Compound; Space group; System; Functional; Average displacement of first-nearest-neighbor atoms away from the defect site [Å]; Maximum displacement of a host atom from its unrelaxed position [Å]
La12Y3Sc; P4/mmm; Y_La^0 (site 3 of 5), 32 atoms per supercell; r2SCAN; -0.002; 0.052